Computed values

crystal  system  functional  remark  result
bare (0001) face of ruthenium  reaction HfCl4 → HfCl3* + Cl* at a full inhibitor layer of iodoethane (bound by EtI → C2H4* + I* + ½ H2; 2.5 per nm²), surface cell area 1.57 nm², p = 10 Pa  transition-state theory on r²SCAN+rVV10  not checked against measurements; an unconfirmed saddle; the inhibitors move aside, over an unknown barrier; with estimated vibrations  Arrhenius activation energy referenced to the adsorbed state at 250 °C 0.98 eV; lg(A/s⁻¹) for the forward reaction of the adsorbed reactant, T = 250 °C 13.1; common logarithm of the forward reaction rate coefficient (per second, from the adsorbed state) at 250 °C 3.7; decadic logarithm of the reverse reaction rate constant, k in s⁻¹, at 250 °C 2.1; log10 of the forward rate per site in s⁻¹ at 250 °C, ignoring the reverse reaction -4.8
amorphous HfO2 with 6.7×10¹⁴ OH/cm²  reaction O-H* + HfCp(NMe2)3 → O-Hf(C5H5)(NMe2)2* + HNMe2 (HfCp(NMe2)3 = (cyclopentadienyl)tris(dimethylamido)hafnium) at a full inhibitor layer of methanesulfonic acid (bound by MeSO3H + OH* → CH3SO3* + H2O; 4.2 per nm²), less one molecule per cell,, surface cell area 1.19 nm², p = 10 Pa  transition-state theory on ωB97M-V//r²SCAN+rVV10  not checked against measurements; a spectator ligand has slipped on or left its metal; an unconfirmed saddle; one patch of a glass that a learned potential made; the reference layer relaxed to a lower form; with estimated vibrations  Arrhenius activation energy referenced to the adsorbed state at 250 °C 1.56 eV; common logarithm of the forward reaction rate coefficient (per second, from the adsorbed state) at 250 °C -7.0; log10 of the reaction probability at 250 °C -18.9
dried amorphous SiO2, with strained, exposed Si and 1.4 free OH per nm²  reaction O-H* + HfCl4 → O-HfCl3* + HCl at a full inhibitor layer of butanethiol (bound by BuSH → C4H9S* + H*; 0.7 per nm²), 1.45 nm² cell, gas at 10 Pa  transition-state theory on r²SCAN+rVV10  not checked against measurements; one patch of a glass that a learned potential made; the slab has a lower form; with estimated vibrations  Arrhenius activation energy referenced to the adsorbed state at 250 °C 0.76 eV; lg(A/s⁻¹) for the forward reaction of the adsorbed reactant, T = 250 °C 13.1; common logarithm of the forward reaction rate coefficient (per second, from the adsorbed state) at 250 °C 5.8; decadic logarithm of the reverse reaction rate constant, k in s⁻¹, at 250 °C 11.9; log10 of the reaction probability at 250 °C -1.7
bare Cu(111)  reaction [C5HF6O2]* + Ru(tmm)(CO)3 → [C5HF6O2]Ru(tmm)(CO)2* + CO (Ru(tmm)(CO)3 = tricarbonyl(trimethylenemethane)ruthenium) at a full inhibitor layer of hexafluoroacetylacetone (enol) (bound by Hhfac → C5HO2F6* + ½ H2; 2.7 per nm²), 1.48 nm² cell, gas at 10 Pa  transition-state theory on optB88-vdW//r²SCAN+rVV10  not checked against measurements; an unconfirmed saddle; with estimated vibrations  Arrhenius activation energy referenced to the adsorbed state at 250 °C 2.19 eV; common logarithm of the forward reaction rate coefficient (per second, from the adsorbed state) at 250 °C -8.1; decadic logarithm of the reverse reaction rate constant, k in s⁻¹, at 250 °C 8.3; log10 of the reaction probability at 250 °C -21.7